Task: estimate the DLPNO-CCSD(T)/CBS//B3LYP-D4 plus ωB97M-V/SMD solvation result for the process NH2OH + GeH2(OH)(SiH3) → GeH2(OH)(ONH2) + SiH4 in the aqueous phase (1 molar in pure water, molecules treated as undissociated, explicit solvent omitted) (remark: checked against only a few measurements).
Answer: Gibbs energy of reaction at 25 °C -23.7 kJ/mol

Q: What does LC-ωPBE-D3(BJ)/SMD//B3LYP-D4 give for the transformation of SiH(CH3)2(OSiH3) + H3PO4 into P(O)(OH)2(OSiH(CH3)2) + SiH3(OH) with H2O as the solvent (1 molar in pure water, molecules treated as undissociated, explicit solvent omitted) (remark: checked against only a few measurements)?
A: The Gibbs energy of reaction at 25 °C is 1.7 kJ/mol.

Q: What does ωB97M-V/C-PCM//B3LYP-D4 give for the aqueous reaction H3PO4 + Si(OH)3(OSi(OSiH3)3) → Si(OH)3(OP(O)(OH)2) + Si(OH)(OSiH3)3 (undissociated molecules at 1 mol/L in pure water, no explicit solvent) (remark: checked against only a few measurements)?
A: The Gibbs energy of reaction at 25 °C is 9.0 kJ/mol.

Q: What does ωB97M-V/SMD//B3LYP-D4 give for the aqueous reaction H3PO4 + Sc(OH)2(NHScF2(H2O))(H2O) → ScF2(OP(O)(OH)2)(H2O) + Sc(OH)2(NH2)(H2O) (1 molar in pure water, molecules treated as undissociated, explicit solvent omitted) (remark: checked against only a few measurements)?
A: The Gibbs energy of reaction at 25 °C is -94.7 kJ/mol and the electronic energy of reaction is -95.7 kJ/mol.

Task: estimate the r2SCAN-D4/SMD//B3LYP-D4 result for the process H2O2 + Hf(OH)3(NH2) → NH3 + Hf(OH)3(OOH) in the aqueous phase (1 molar in pure water, molecules treated as undissociated, explicit solvent omitted) (remark: checked against only a few measurements).
Answer: Gibbs energy of reaction at 25 °C -79.7 kJ/mol

Task: estimate the DLPNO-CCSD(T)/CBS//B3LYP-D4 plus ωB97M-V/SMD solvation result for the aqueous reaction S(O)2(OH)(OOH) + SiH2(GeH3)2 → H2SO4 + SiH(OH)(GeH3)2 (undissociated molecules at 1 mol/L in pure water, no explicit solvent) (remark: checked against only a few measurements).
Answer: Gibbs energy of reaction at 25 °C -432.8 kJ/mol

Task: estimate the PBE0-D3(BJ)/SMD//B3LYP-D4 result for the aqueous reaction CH3C(O)OOH + SiH2(OH)(SiH3) → CH3COOH + SiH(OH)2(SiH3) (undissociated molecules at 1 mol/L in pure water, no explicit solvent) (remark: checked against only a few measurements).
Answer: Gibbs energy of reaction at 25 °C -429.8 kJ/mol

Task: estimate the r2SCAN-D4/SMD//B3LYP-D4 result for the solution-phase reaction H3PO4 + Si(SiH3)3(NHSiH3) → SiH3(NH2) + Si(SiH3)3(OP(O)(OH)2) with water as the solvent (1 molar in pure water, molecules treated as undissociated, explicit solvent omitted) (remark: checked against only a few measurements).
Answer: Gibbs energy of reaction at 25 °C -25.3 kJ/mol

Q: What does ωB97M-V/C-PCM//B3LYP-D4 give for the process SiF3(NHBH2) + H2O → BH2(NH2) + SiF3(OH) in the aqueous phase (1 molar in pure water, molecules treated as undissociated, explicit solvent omitted) (remark: checked against only a few measurements)?
A: The Gibbs energy of reaction at 25 °C is -60.8 kJ/mol.

Q: What does DLPNO-CCSD(T)/CBS//B3LYP-D4 plus ωB97M-V/SMD solvation give for the aqueous reaction H3PO4 + SiF3(OGa(OH)2(H2O)) → SiF3(OP(O)(OH)2) + Ga(OH)3(H2O) (undissociated molecules at 1 mol/L in pure water, no explicit solvent) (remark: checked against only a few measurements)?
A: The Gibbs energy of reaction at 25 °C is 43.2 kJ/mol.

Task: estimate the r2SCAN-D4/SMD//B3LYP-D4 result for the aqueous reaction H2O + TiF3(OSi(OH)3) → Si(OH)4 + TiF3(OH) (undissociated molecules at 1 mol/L in pure water, no explicit solvent) (remark: checked against only a few measurements).
Answer: Gibbs energy of reaction at 25 °C -0.6 kJ/mol

Task: estimate the LC-ωPBE-D3(BJ)/SMD//B3LYP-D4 result for the forward reaction of the aqueous equilibrium SiF3(Si(GeH3)3) + H2O ⇌ SiF3(OH) + SiH(GeH3)3 (1 molar in pure water, molecules treated as undissociated, explicit solvent omitted) (remark: checked against only a few measurements).
Answer: Gibbs energy of reaction at 25 °C -88.1 kJ/mol

Q: What does PBE0-D3(BJ)/SMD//B3LYP-D4 give for the aqueous reaction SiF3(N(CH3)(SiH3)) + H3PO4 → SiH3(NHCH3) + SiF3(OP(O)(OH)2) (undissociated molecules at 1 mol/L in pure water, no explicit solvent) (remark: checked against only a few measurements)?
A: The Gibbs energy of reaction at 25 °C is -10.2 kJ/mol.

Q: What does ωB97M-V/C-PCM//B3LYP-D4 give for the process Si(CH3)2(NH2)(NHSiH3) + H2O2 → Si(CH3)2(NH2)(OOH) + SiH3(NH2) in the aqueous phase (1 molar in pure water, molecules treated as undissociated, explicit solvent omitted) (remark: checked against only a few measurements)?
A: The Gibbs energy of reaction at 25 °C is -33.0 kJ/mol.

Task: estimate the ωB97M-V/C-PCM//B3LYP-D4 result for the process H2O2 + Ge(GeH3)3(OGeH3) → Ge(OOH)(GeH3)3 + GeH3(OH) in the aqueous phase (1 molar in pure water, molecules treated as undissociated, explicit solvent omitted) (remark: checked against only a few measurements).
Answer: Gibbs energy of reaction at 25 °C 1.0 kJ/mol

Q: What does LC-ωPBE-D3(BJ)/SMD//B3LYP-D4 give for the process NH2OH + SiH(OH)(SiH3)2 → Si(OH)(ONH2)(SiH3)2 + H2 in the aqueous phase (1 molar in pure water, molecules treated as undissociated, explicit solvent omitted) (remark: checked against only a few measurements)?
A: The Gibbs energy of reaction at 25 °C is -60.1 kJ/mol.

Q: What does LC-ωPBE-D3(BJ)/SMD//B3LYP-D4 give for the aqueous reaction HOCl + H14Si9 (SMILES [SiH2]1[SiH]2[SiH2][SiH]3[SiH2][SiH]1[SiH2][SiH]3[SiH2]2) → HCl + H14OSi9 (SMILES O[Si]12[SiH2][SiH]3[SiH2][SiH]([SiH2][SiH]1[SiH2]3)[SiH2]2) (1 molar in pure water, molecules treated as undissociated, explicit solvent omitted) (remark: checked against only a few measurements)?
A: The Gibbs energy of reaction at 25 °C is -314.3 kJ/mol.

Q: What does r2SCAN-D4/SMD//B3LYP-D4 give for the aqueous reaction CH3C(O)OOH + H16GeSi9 (SMILES [SiH2]1[SiH]2[SiH2][SiH]3[SiH2][SiH]1[SiH2][SiH]([SiH2]2)[GeH2]3) → CH3COOH + H16GeOSi9 (SMILES [O]1[GeH2][SiH]2[SiH2][SiH]3[SiH2][SiH]1[SiH2][SiH]([SiH2]3)[SiH2]2) (undissociated molecules at 1 mol/L in pure water, no explicit solvent) (remark: checked against only a few measurements)?
A: The Gibbs energy of reaction at 25 °C is -377.8 kJ/mol.

Task: estimate the LC-ωPBE-D3(BJ)/SMD//B3LYP-D4 result for the aqueous reaction H2O + Ti(OH)3(NHTiF3) → Ti(OH)3(NH2) + TiF3(OH) (undissociated molecules at 1 mol/L in pure water, no explicit solvent) (remark: checked against only a few measurements).
Answer: Gibbs energy of reaction at 25 °C -92.1 kJ/mol

Task: estimate the r2SCAN-D4/SMD//B3LYP-D4 result for the aqueous reaction H14F2Si10 (SMILES F[Si]1(F)[SiH]2[SiH2][SiH]3[SiH2][SiH]([SiH2]2)[SiH2][SiH]1[SiH2]3) + HOCl → HCl + H14F2OSi10 (SMILES F[Si]1(F)O[SiH]2[SiH2][SiH]3[SiH2][SiH]([SiH2]2)[SiH2][SiH]1[SiH2]3) (1 molar in pure water, molecules treated as undissociated, explicit solvent omitted) (remark: checked against only a few measurements).
Answer: Gibbs energy of reaction at 25 °C -427.5 kJ/mol

Q: What does r2SCAN-D4/SMD//B3LYP-D4 give for the solution reaction HCl + Si(OH)3(OSc(OH)2(H2O)) → Si(OH)4 + ScCl(OH)2(H2O) (solvent: water) (1 molar in pure water, molecules treated as undissociated, explicit solvent omitted) (remark: checked against only a few measurements)?
A: The Gibbs energy of reaction at 25 °C is -52.8 kJ/mol.

Task: estimate the PBE0-D3(BJ)/SMD//B3LYP-D4 result for the aqueous process that converts HF + Al(OH)2(NHAlF(OH)(H2O))(H2O) to Al(OH)2(NH2)(H2O) + AlF2(OH)(H2O) (1 molar in pure water, molecules treated as undissociated, explicit solvent omitted) (remark: checked against only a few measurements; the continuum hydrates HF too weakly).
Answer: Gibbs energy of reaction at 25 °C -80.3 kJ/mol

Task: estimate the PBE0-D3(BJ)/SMD//B3LYP-D4 result for the process H2O2 + Ge(OH)(SiH3)3 → H2O + Ge(OOH)(SiH3)3 in the aqueous phase (1 molar in pure water, molecules treated as undissociated, explicit solvent omitted) (remark: checked against only a few measurements).
Answer: Gibbs energy of reaction at 25 °C 5.7 kJ/mol

Task: estimate the ωB97M-V/C-PCM//B3LYP-D4 result for the process HF + Cd(OH)(SH)(H2O)2 → H2S + CdF(OH)(H2O)2 in the aqueous phase (1 molar in pure water, molecules treated as undissociated, explicit solvent omitted) (remark: checked against only a few measurements).
Answer: Gibbs energy of reaction at 25 °C 28.2 kJ/mol

Q: What does ωB97M-V/C-PCM//B3LYP-D4 give for the forward reaction of the aqueous equilibrium SiF3(Ge(GeH3)3) + H2O ⇌ SiF3(OH) + GeH(GeH3)3 (1 molar in pure water, molecules treated as undissociated, explicit solvent omitted) (remark: checked against only a few measurements)?
A: The Gibbs energy of reaction at 25 °C is -99.3 kJ/mol.

Q: What does ωB97M-V/SMD//B3LYP-D4 give for the aqueous reaction HF + In(OH)2(OInCl2(H2O))(H2O) → InFCl2(H2O) + In(OH)3(H2O) (undissociated molecules at 1 mol/L in pure water, no explicit solvent) (remark: checked against only a few measurements; the continuum hydrates HF too weakly)?
A: The Gibbs energy of reaction at 25 °C is 5.3 kJ/mol and the electronic energy of reaction is 27.3 kJ/mol.

Q: What does LC-ωPBE-D3(BJ)/SMD//B3LYP-D4 give for the aqueous reaction H2O2 + GeF(OH)2(GeH3) → H2O + GeF(OH)2(OGeH3) (undissociated molecules at 1 mol/L in pure water, no explicit solvent) (remark: checked against only a few measurements)?
A: The Gibbs energy of reaction at 25 °C is -353.9 kJ/mol.

Task: estimate the r2SCAN-D4/SMD//B3LYP-D4 result for the reaction CH3C(O)OOH + SiF3(Ge(GeH3)3) ⟶ CH3COOH + SiF3(OGe(GeH3)3) (aqueous) (1 molar in pure water, molecules treated as undissociated, explicit solvent omitted) (remark: checked against only a few measurements).
Answer: Gibbs energy of reaction at 25 °C -437.4 kJ/mol

Q: What does PBE0-D3(BJ)/SMD//B3LYP-D4 give for the aqueous reaction HF + Si(OH)3(Si(GeH3)2(SiH3)) → SiF(OH)3 + SiH(GeH3)2(SiH3) (undissociated molecules at 1 mol/L in pure water, no explicit solvent) (remark: checked against only a few measurements; the continuum hydrates HF too weakly)?
A: The Gibbs energy of reaction at 25 °C is -127.6 kJ/mol.

Task: estimate the LC-ωPBE-D3(BJ)/SMD//B3LYP-D4 result for the process H2O2 + SiH(OH)2(NHSiH3) → SiH3(NH2) + SiH(OH)2(OOH) in the aqueous phase (1 molar in pure water, molecules treated as undissociated, explicit solvent omitted) (remark: checked against only a few measurements).
Answer: Gibbs energy of reaction at 25 °C -8.0 kJ/mol

Q: What does r2SCAN-D4/SMD//B3LYP-D4 give for the process CH3C(O)OOH + SiF2(OH)(CH3) → CH3COOH + SiF2(OH)(OCH3) in the aqueous phase (1 molar in pure water, molecules treated as undissociated, explicit solvent omitted) (remark: checked against only a few measurements)?
A: The Gibbs energy of reaction at 25 °C is -306.1 kJ/mol.

Task: estimate the ωB97M-V/C-PCM//B3LYP-D4 result for the aqueous reaction Si(NH2)3(NHSiF3) + H3PO4 → Si(NH2)4 + SiF3(OP(O)(OH)2) (undissociated molecules at 1 mol/L in pure water, no explicit solvent) (remark: checked against only a few measurements).
Answer: Gibbs energy of reaction at 25 °C -0.1 kJ/mol